DFT results

TASK gives HgInBr4 in P-1 a hole effective mass (harmonic mean over directions) of 1.404 m_0.